Calculated properties

GeSi2O6 (C2, #5), -1.2% [001] uniaxial strain by HSE06@PBE -> calculated band gap 6.7 eV
CuTa3O8 (Pmmn, #59), using the NaTa3O8 cell parameters by HSEsol -> calculated band gap 2.0 eV
GeSnO3 (Amm2, #38) by GW (G0W0 from PBE) -> calculated band gap 2.3 eV
SrO2 (I4/mmm, #139), using the BaO2 cell parameters by DFT (LDA) -> calculated band gap 2.6 eV